DFT (r2SCAN) run on MgTiO3 in Pnma, on the lattice of MgSiO3 finished: average nearest-neighbor distance = 1.868 Å, mean distance d_avg of the 6 nearest atoms from the Ti site = 1.861 Å
DFT (r2SCAN) run on IrSbS in P213, on the lattice of CoSbS finished: average nearest-neighbor distance = 2.374 Å, mean distance d_avg of the 6 nearest atoms from the Ir site = 2.431 Å